Calculated properties

Crystal; Symmetry; System; Theory; Remark; Surface energy per unit area [J/m2]; experimental value
Au₂MgSc; Fm3̄m; (110) facet, film thickness 9.3 Å; DFT-PBEsol; -; 1.20; -
Ag₂PdY₃; P4/mmm; (110) facet, film thickness 10.0 Å; vdW-DF3-opt2; doubtful: it includes the strain energy of another functional's geometry; 1.17; -
Co₂La₃Ni₄; C2/m; (010) facet, film thickness 7.9 Å; PET-OMat-S (machine-learned potential); -; 1.32; -
Ba₃LaO₄; C2/m; (010) facet, film thickness 3.8 Å; BEEF-vdW; doubtful: it includes the strain energy of another functional's geometry; 0.41; -
Ir2NiCu2Al5; Amm2; (010) surface, 4.2 Å film; r²SCAN+rVV10; doubtful: it includes the strain energy of another functional's geometry; 1.88; -
ZrSb; Cmcm; (010) surface, 15.6 Å film; DFT-PBEsol; -; 1.05; -
AlBNP; P3m1; (11-20) surface, 4.7 Å film; BEEF-vdW; doubtful: it includes the strain energy of another functional's geometry; 1.43; -
Ag₃Au₈In₂; Cmmm; (110) facet, film thickness 7.0 Å; DFT-HSE06; doubtful: it includes the strain energy of another functional's geometry; 0.74; -
Ag₂RhZr; I4/mmm; (100) facet, film thickness 3.8 Å; DFT-HSE06; doubtful: it includes the strain energy of another functional's geometry; 1.55; -
ordered Mg₀.₅Zn₀.₅Zr₂; P4/mmm; (110) facet, film thickness 4.4 Å; DFT-PBEsol; -; 1.55; -
BiO₂Sc₂; I4/mmm; (101) facet, film thickness 7.0 Å; DFT-HSE06; doubtful: it includes the strain energy of another functional's geometry; 0.93; -
AlCoLa; P2₁/c; (100) facet, film thickness 9.4 Å; DFT-PBEsol; -; 1.03; -
V5Ge; Cmmm; (100) surface, 6.2 Å film; SG4; doubtful: it includes the strain energy of another functional's geometry; 2.70; -
AuCo₂CuSn₄; P3̄m1; (101̄0) facet, film thickness 10.5 Å; PET-OMat-S (machine-learned potential); -; 0.85; -
Ca2ZrO4; Pbam; (010) surface, 4.9 Å film; DFT-HSE06; -; 1.22; -
AgCl₆InK; C2; (100) facet, film thickness 13.8 Å; DFT-HSE06; doubtful: it includes the strain energy of another functional's geometry; 0.06; -
NiPSc; Pnma; (001) facet, film thickness 3.5 Å; DFT-r2SCAN; -; 1.81; -
Ge₂Ni₂Zr; P4/nmm; (100) facet, film thickness 5.7 Å; TM; doubtful: it includes the strain energy of another functional's geometry; 1.95; -
Ba2GaSe; Cmcm; (100) surface, 9.4 Å film; DFT-r2SCAN; -; 0.64; -
body-centered tetragonal Ga; -; (110) facet, film thickness 10.0 Å; PBEsol+D3; doubtful: it includes the strain energy of another functional's geometry; 0.96; Ga (Cmce): mean surface energy 0.77 J/m² (293 K)
C₂Ga₂TaV₃; P3m1; (112̄0) facet, film thickness 4.4 Å; DFT-HSE06; doubtful: it includes the strain energy of another functional's geometry; 2.56; -
AsIn₃P₂; P6₃mc; (101̄0) facet, film thickness 3.6 Å; mBEEF; doubtful: it includes the strain energy of another functional's geometry; 0.41; -
Sr2PtIn6; P-3m1; (10-10) surface, 11.2 Å film; PET-OMAD-S (machine-learned potential); -; 0.52; -
EuCd2Sb2; P-3m1; (0001) surface, 22.3 Å film; PBEsol+SOC; -; 0.43; -
Al₂As₅B₂Ga; R3m; (112̄0) facet, film thickness 3.8 Å; DFT-r2SCAN; -; 0.47; -
CoFe₅Mn₂; I4mm; (100) facet, film thickness 3.9 Å; MEAM (force field); -; 1.98; -
CoO₄V; C2/m; (001) facet, film thickness 11.8 Å; HISS; doubtful: it includes the strain energy of another functional's geometry; 1.02; -
BaLa₂Se₃; P3̄m1; (101̄0) facet, film thickness 7.5 Å; r²SCAN+rVV10; -; 1.29; -
Ag₂Au₃Ba₃; Cmcm; (010) facet, film thickness 11.6 Å; DFT-PBEsol; -; 0.48; -
MoO₆Ta₂; P4₂/mnm; (001) facet, film thickness 4.3 Å; DFT-PBEsol; -; 2.23; -
Ir₂La₄Rh; C2/m; (001) facet, film thickness 12.6 Å; vdW-DF2; doubtful: it includes the strain energy of another functional's geometry; 0.77; -
C₃Ta₃W; R3m; (112̄0) facet, film thickness 7.7 Å; DFT-r2SCAN; -; 3.38; -